First-principles data

LiTi₄Si₄ (#12) | r²SCAN | E_form -0.66 eV atom⁻¹